Simulation summary

InHF2 (space group P4/mmm), -0.8% biaxial strain in the (001) plane by PBE -> hole effective mass (harmonic mean over directions) 0.591 m0
RuNiSi4 (space group R-3m) by PW91 -> DOS within ~0.2 eV of EF 0.347 states/eV per atom
Ga3P2As (space group P3m1), under uniaxial strain of +1.5% in the [0001] direction by PET-OMat-S (machine-learned potential) -> cell volume per atom 22.0 Å^3/atom
Ti2N2O (space group I4/mmm) by r2SCAN -> computed Eg (direct) 1.364 eV